| Compound | System | Method | Remark | O 1s BE shift vs. mean O BE of the defect-free film [eV] |
|---|---|---|---|---|
| InGaZnO4 in the amorphous state | O atom (neighbours Ga at 1.92 Å (which has 5 O), Zn at 1.97 Å (4 O), Zn at 2.06 Å (5 O), In at 2.18 Å (5 O)), defect-free quenched configuration #8 | HSE06 ΔSCF on r²SCAN geometries | not checked against measurements; a learned potential made the glass | 0.05 |